In₃Sr [R3̄m, rhombohedral] by r²SCAN+D4 (remark: doubtful: it includes the strain energy of another functional's geometry) -> ΔEf -0.4 eV atom⁻¹